Simulation summary

Compound; Symmetry; Functional; Result
tetragonal intermetallic EuCdZn10; I41/amd; PBE+U; "unit cell dimension a 10.86 angstrom; lattice constant c 6.954 angstrom"
In2Ga2P3As; Pm; PBE; m_h* (harmonic average over directions) 0.122 mₑ